Calculated properties

| Formula | Symmetry | Functional | Theoretical VBM–CBM gap [eV] |
|---|---|---|---|
| NbBr2Cl3 | C2/m | hybrid DFT (HSE06) | 2.68 |
| AgRhCa2 | Fm-3m | DFT (r2SCAN) | 0.00 |
| CsAs4O6Cl | P6/mmm | r2SCAN+rVV10 | 3.97 |
| HgC2N2O2 | R-3m | hybrid DFT (HSE06) | 4.96 |